ωB97M-V/SMD//B3LYP-D4 with no outer waters predicts that aqueous [TiO(C6H4NO2)(OH)3]²⁻ (distorted octahedral, singlet, ligand bound by 1 carboxyl O and 1 ring N; ligand, in any protonation state: picolinate) has a Wiberg bond order from Ti to the ligand's ring N of 0.24, a Wiberg bond order from Ti to the ligand's carboxyl O of 0.15, a Wiberg bond order from Ti to oxo of 1.72, a lowest Wiberg bond order from Ti to hydroxide of 0.64 and a highest Wiberg bond order from Ti to hydroxide of 0.65.
rev-vdW-DF2 predicts that Hf(NH)Br₃(ads) → Hf(NH)Br₂(ads) + Br(ads) on HfN(100) with mixed Hf/N termination (remark: this method missed its lab check) has an activation barrier from the adsorbed reactant of 0.71 eV.
ωB97M-V/SMD//B3LYP-D4 gives the oxidative attack of H₂O₂ on the Al–P bond of the Al(OH)₂(H₂O)–PH₂ cluster model of AlP in water (3 further explicit waters, etchant at 1 mol/L, multistep oxidation) (remark: this method missed its lab check; probably too high, as this functional overestimates saddles with a long O-O bond; includes the metal's uptake of water; the metal may hold too few waters) an electronic energy of the fourth transition state relative to the separated reactants (P-O forms, Al-P breaks, O-O breaks and H transfer) of -25.8 kJ/mol.
a mean-field microkinetic model on rev-vdW-DF2 (worse than guessing on published processes) gives thermally driven ALD of TiSi₂ on the silicon-terminated (021) plane of its C49 polymorph (cell edges b > c > a), dosing TiF₄ and then SiH₂Cl₂ (doses: 10 Pa for 2 s then 100 Pa for 10 s, with 5 s purges) (remark: this model missed its lab check; some by-products' volatility is assumed; saturation is unsure, as dense layers rebuild the surface; rests on which adsorbates are assumed to crowd each other; a dose's limit may be the assumed depth at some temperatures) a lowest temperature of the ALD window (scanned from 50 to 400 °C) of 225 °C and a highest temperature of the ALD window (scanned from 50 to 400 °C) of 375 °C.
ωB97X-D3(BJ) (ωB97X-V for some structures) predicts that the gas-phase oxidative addition Ru(PhEt) + PH3 → RuH(PhEt)(PH2) (PhEt: ethylbenzene) has an activation entropy at 298 K and 1 bar (from separated reactants, singlet path) of -173.5 J/(mol K) and a zero-point contribution to the activation enthalpy (from separated reactants, singlet path) of 8.7 kJ/mol.
r2SCAN gives a neutral N vacancy in Ta4N5 (I4/m) (the lowest of the inequivalent N sites, removed N referred to the pure element) (remark: not checked against measurements) a formation energy of 2.77 eV.
transition-state theory with Eckart tunneling on ωB97M-V//ωB97X-D3(BJ) predicts that the gas-phase oxidative addition Rh(C2H4)2(acac) + SiH2Cl2 → Rh(SiH2Cl)(C2H4)2(acac)Cl (acac: acetylacetonate) (remark: this method missed its lab check on rates; part of the path wasn't followed, so the barrier may be higher; may be far slower at low pressure) has a log10 of the rate constant in cm³ molecule⁻¹ s⁻¹ (100 °C, high-pressure limit) of -25.5, a log10 of the rate constant in cm³ molecule⁻¹ s⁻¹ (200 °C, high-pressure limit) of -23.4, a log10 of the rate constant in cm³ molecule⁻¹ s⁻¹ (300 °C, high-pressure limit) of -21.9 and a log10 of the rate constant in cm³ molecule⁻¹ s⁻¹ (400 °C, high-pressure limit) of -20.9.
PBEsol on HSE06 geometries predicts that substitutional Ni on the Ge site in tetragonal GeO₂ (charge -2, spin 1, about D2h symmetry, nucleus: Ni with 6 O at 1.99 to 2.01 Å, part of the defect and with the most spin) (remark: transition-metal guests' couplings missed their lab check; much of the isotropic part may be the PAW potential's error; the orbital term is left out, and may be large) has an isotropic ⁶¹Ni hyperfine coupling a of 55.7 MHz.
PBEsol on HSE06 geometries gives Al on Hf's site next to N on O's site in HfO2 (Pca21) (charge +3, spin 1/2, on the O site with 3 Hf at a mean 2.10 Å, about C1 symmetry) (remark: the electron may be partly the host's own) a net spin on all the Al atoms of 0.02 electrons, a net spin on all the Hf atoms of 0.03 electrons, a net spin on all the N atoms of 0.52 electrons and a net spin on all the O atoms of 0.43 electrons.
rev-vdW-DF2 gives the reaction Sc(cyclo[CCHCHCHCH])(Cp)* → Sc(Cp)* + cyclo[CCHCHCHCH]* on Sc/Si-terminated ScSi(010) (axes c < a < b) (remark: this method missed its lab check; a much lower path may exist; no saddle, and the path may rise further) an energy of the proposed path's top above the adsorbed reactant of 2.23 eV.
HSE06 on r2SCAN geometries predicts that the P vacancy at the P-core 30° Shockley partial in InP (F-43m, no. 216) (Burgers vector 1/6⟨112⟩, line along ⟨110⟩, glide plane (111), core structure: glide set, with its core atoms paired along the line, one defect per 16.7 Å of line) (remark: the same calculation in r2SCAN missed its lab check in Si; includes the potential of a charged line, which depends on the cell) has a binding energy to the dislocation (positive if they attract, Fermi level 0.55 eV above the valence band) of 0.79 eV and a binding energy to the dislocation (positive if they attract, Fermi level 1.29 eV above the valence band) of 1.72 eV.
DLPNO-CCSD(T)/CBS//B3LYP-D4 plus ωB97M-V/SMD solvation gives the aqueous cleavage of the Si-O bond of SiH2(SiH3)-OH (a cluster model of silicon) by acid hydrolysis with H3O⁺ (3 further explicit waters, etchant at 1 mol/L, associative path) (remark: this method missed its lab check; the change with temperature is unreliable; probably too high, as the hydronium must stay beside the bond) a log10 of the Eyring rate per bond in s⁻¹ (80 °C, 1 mol/L of etchant) of 3.7 and a log10 of the Eyring rate per bond in s⁻¹ (160 °C, 1 mol/L of etchant) of 3.9.
r2SCAN-D4//ωB97X-D3(BJ) predicts that the product complex for the gas-phase ligand-exchange reaction TiHBr₃ + SiH₄ → TiH₂Br₂ + SiH₃Br (singlet) (remark: not checked against measurements) has an enthalpy at 298 K relative to the separated reactants of 91.7 kJ/mol.
transition-state theory on r2SCAN+rVV10 gives an isolated Ru adatom at the A step of stepped Re(0001) (square microfacet) (remark: this method missed its lab check on barriers) a rate per path of descending the step by a hop (25 °C) of 2.2e-06 s⁻¹, a rate per path of descending the step by a hop (100 °C) of 0.011 s⁻¹, a rate per path of descending the step by a hop (250 °C) of 160 s⁻¹ and a rate per path of descending the step by a hop (400 °C) of 35000 s⁻¹.
LAK on r2SCAN geometries gives an O atom (bonded to 3 In and 1 Ga at 1.94 to 2.29 Å) in amorphous In-Ga-Zn oxide (In:Ga:Zn = 10:1:1) (defect-free, quenched sample 5) (remark: such values missed their lab check; a learned potential made the glass) a quadrupole coupling C_Q of ¹⁷O of 4.49 MHz.
r2SCAN+rVV10//rev-vdW-DF2 predicts that the reaction RhCp(CO)2* + O* → RhCp(CO)* + CO2* on Rh(211) precovered with 7.9 O per nm² (1.78 nm² cell) (remark: the same calculation in rev-vdW-DF2 missed its lab check on clean surfaces' barriers; the layer rearranges into a higher form than its reference, and a lower one may exist; the clean surface's value is doubtful; the barrier may be too low, as DFT didn't follow the whole path; the clean surface was searched harder than the layer; the slab's lower magnetic state isn't used; the clean surface's cell may differ in width) has an energy of the transition state less that on the clean surface, both relative to the gas of 3.62 eV.
r2SCAN gives Be on Zr's site in monoclinic ZrO2 (P21/c) (net spin 0 μB at charge 0 and 1 μB at charge -1, in a metastable form at charge 0) (remark: it has rearranged away from the named sites; the same atoms are lower as another defect; one charge is never the lowest (negative U); from an extrapolated curve; such values missed their lab check) a relaxation energy (charge 0, from the geometry of charge -1) of 1.16 eV, a Huang Rhys factor (charge 0, from the geometry of charge -1) of 19, a relaxation energy (charge -1, from the geometry of charge 0) of 3.99 eV and a Huang Rhys factor (charge -1, from the geometry of charge 0) of 110.
a mean-field microkinetic model on rev-vdW-DF2 (worse than guessing on published processes) predicts that thermal ALD of Ni on Ni(111) from NiCl2, then HCOOH (doses: 10 Pa for 2 s then 100 Pa for 10 s, with 5 s purges) (remark: this model missed its lab check; growth may be false or begin too cold, as the functionals may put it too far downhill; may miss an oxide, with no Hubbard U; unlimited, CVD-like growth from an endless supply of gas, with solid NiO favoured) has a net Ni growth per cycle (400 °C) of 3.0 atoms/nm².
HSE06 on r2SCAN geometries gives a Ga atom (bonded to 4 O; 2.89 Å from the defect) at an O vacancy holding one H (charge -1; as H on metal; the missing O was bonded to 1 In, 1 Ga and 1 Zn; nearest metals Ga at 1.6 Å, In at 1.9 Å, Zn at 1.9 Å, Ga at 3.2 Å and In at 3.5 Å) in InGaZnO₄ (amorphous, quench rate = 3 K/ps) (remark: such values missed their lab check; a learned potential made the glass; metals trap two of the electrons, and in HSE06 such forms are almost never as stable as charge +1; includes a lasting rearrangement of the glass) a quadrupole coupling C_Q of ⁷¹Ga of 11.7 MHz.
r2SCAN gives a Zn atom (neighbours O at 1.99, 2.07, 2.21 and 2.22 Å; H at 1.67 Å; nearest metal Zn at 3.06 Å; 1.67 Å from the defect) at an O vacancy holding one H (charge -1; as H on metal; the missing O was bonded to 2 In, 1 Ga and 1 Zn; nearest metals Ga at 1.8 Å, In at 2.1 Å, In at 2.2 Å, Zn at 2.2 Å and In at 3.5 Å) in amorphous oxide with a metal composition of In:Ga:Zn = 5:1:3 (remark: not checked against measurements; a learned potential made the glass; it may ionize in a larger cell; metals trap two of the electrons, and in HSE06 such forms are almost never as stable as charge +1; without the cell's charged background, about 0.2 eV higher per unit of positive charge; with the core hole its sign may differ) an initial-state Zn 1s binding-energy shift (relative to its element's mean in the defect-free film) of -0.02 eV and an initial-state Zn 1s binding-energy shift (relative to the same atom without the defect) of -0.06 eV.
DD-r2SCAN gives the Ga–Ga complex (Ga(In)–Ga(In)) in bixbyite In₂O₃ (in its lowest form at each charge) (remark: the supercell may bias an open shell's anisotropy; not checked against measurements) a slope of the formation energy with tensile biaxial strain in the (001) plane (charge +1, Fermi level at the valence band top, minimum over orientations) of 137 meV/%, a slope of the formation energy with tensile biaxial strain in the (001) plane (charge +1, Fermi level at the valence band top, maximum over orientations) of 187 meV/%, a slope of the formation energy with tensile strain under uniaxial stress along [110] (charge +1, Fermi level at the valence band top, minimum over orientations) of 41 meV/% and a slope of the formation energy with tensile strain under uniaxial stress along [110] (charge +1, Fermi level at the valence band top, maximum over orientations) of 81 meV/%.
DD-PBE0 on HSE06 geometries predicts that substitutional Re on the Ga site in β-Ga₂O₃ (C2/m, no. 12) (charge +1, spin 3/2, on the Ga site with 6 O at a mean 2.00 Å, about Cs symmetry, nucleus: O with 2 Ga at 1.85 Å and 1 Re at 2.00 Å, 2.0 Å from the atom with the most spin) has an isotropic ¹⁷O hyperfine coupling a of -0.39 MHz, an axial ¹⁷O hyperfine coupling b (A∥ = a + 2b) of -3.02 MHz, a quadrupole coupling eQVzz/h of ¹⁷O of 6.33 MHz and a net spin on the atom (in its Voronoi cell) of 0.115 electrons.
r2SCAN+rVV10 predicts that a gain peak (mostly the Si-H stretch of SiH bonded to two Si) in the infrared difference spectrum (after less before, reacting groups only, field normal to the surface, 20 cm-1 line width) of the step H* + H* → H2(g) (with both atoms from the first of two neighbouring top atoms that aren't dimerised (SiH-H and SiH-H); each site atom also has an outer H) on Si(001)-(2×1):H surface (2.4 nm² cell) (remark: not checked against measurements; the product may have lower forms) has an infrared intensity gained (per cell, as that of one line of the same height) of 7.7 km/mol.
r2SCAN ΔSCF on r2SCAN+rVV10 geometries gives an F atom (bonded to 2 Al of the surface) of reacted hexafluorobutadiene (split into 2 × F (on Al) and C4F4 (on Al and Ni)) on bare NiAl(110) surface (coverage 1.08 per nm²) (remark: not checked against measurements; other products may be lower) a core-level F 1s binding-energy shift (relative to F bonded to C in gaseous C4F6, F-C 1.35 Å, after adding the adsorbate-free surface's work function) of -3.94 eV, an initial-state part of the F 1s shift (relative to F bonded to C in gaseous C4F6, F-C 1.35 Å, after adding the adsorbate-free surface's work function) of -0.58 eV and a final-state (screening) part of the F 1s shift (relative to F bonded to C in gaseous C4F6, F-C 1.35 Å, after adding the adsorbate-free surface's work function) of -3.36 eV.
HSE06 gives the Al–W complex (Al(Zr)–W(Hf)) in ordered Hf₀.₅Zr₀.₅O₂ (Pc, no. 7) (polar orthorhombic phase, Hf and Zr in alternate (001) planes, charge -2, spin 3/2, about C1 symmetry, nucleus: Hf with 7 O at 2.05 to 2.23 Å, 3.44 Å from the atom with the most spin) (remark: hardly checked against measurements for such a metal; the isotropic part lacks core polarization) an isotropic ¹⁷⁷Hf hyperfine coupling a of 5.45 MHz and an axial ¹⁷⁷Hf hyperfine coupling b (A∥ = a + 2b) of 0.23 MHz.
r2SCAN+rVV10 predicts that Br/ZrN(100) with 4.8 Br atoms nm⁻² adsorbed on the originally clean surface (0.84 nm² cell) has a mean Bader charge (added Br bonded to 1 Zr) of -0.62 e and a mean Br-Zr bond length (added Br bonded to 1 Zr) of 2.551 Å.
ωB97X-D3(BJ) predicts that the gas-phase ligand-exchange reaction GeH₃Cl + BH₃ → GeH₄ + BH₂Cl has an activation entropy at 298 K and 1 bar (from separated reactants, singlet path) of -134.7 J/(mol K) and a zero-point contribution to the activation enthalpy (from separated reactants, singlet path) of 12.9 kJ/mol.
harmonic transition-state theory on optB88-vdW//rev-vdW-DF2 predicts that SiHCl₃* dissociation to SiCl₃* and H* on the Ni/Si-terminated NiSi(111) surface at a preadsorbed Ni coverage of 7.8 nm⁻² (1.16 nm² cell) (remark: the same calculation in rev-vdW-DF2 missed its lab check on clean surfaces' barriers; an adsorbed state may be short-lived; it may split as it lands; no saddle, as the path falls straight to the products; may be too fast, as any rise to the separated fragments isn't counted) has a log10 of the forward rate constant in s⁻¹ (200 °C) of 11.1, a log10 of the forward rate constant in s⁻¹ (300 °C) of 11.3 and a log10 of the forward rate constant in s⁻¹ (400 °C) of 11.5.
B2GP-PLYP-D3(BJ)//ωB97X-D3(BJ) gives the gas-phase dissociation Fe(CO)4(PMe3) → Fe(CO)3(PMe3) + CO (remark: not checked against measurements; the double hybrid and the other functionals disagree; a ground state's spin is unsure; spin-contaminated) a bond dissociation energy at 0 K of 4.04 eV.
LC-ωPBE-D3(BJ)/SMD//B3LYP-D4 predicts that the aqueous cleavage of the Si-H bond of SiH2(CH3)-H (a cluster model of hydrogen-rich SiC or SiCO) by F⁻ (3 further explicit waters, etchant at 1 mol/L, associative path) (remark: this method missed its lab check; the change with temperature is unreliable) has a log10 of the Eyring rate per bond in s⁻¹ (80 °C, 1 mol/L of etchant) of -5.3.
rev-vdW-DF2 gives CHOH on Ir(111) with 7.8 preadsorbed Cl atoms per nm² (1.03 nm² cell) (remark: the layer rearranges into a higher form than its reference, and a lower one may exist; the search may have missed a lower arrangement of the layer) a shortest bond from adsorbate C to surface Ir of 1.95 Å, a C-H bond length within the adsorbate of 1.10 Å, a C-O bond length within the adsorbate of 1.28 Å and a O-H bond length within the adsorbate of 1.02 Å.
harmonic transition-state theory on r2SCAN+rVV10//rev-vdW-DF2 gives the reaction Ru(CH3)(Cp)* → Ru(Cp)* + CH3* on Ru(0001) (remark: the same calculation in rev-vdW-DF2 missed its lab check on barriers; the barrier may be far too high, as the top wasn't joined to the reactant; no saddle, as the path falls straight to the products) a log10 of the backward rate constant in s⁻¹ (300 °C, per site at unit coverages) of 4.3.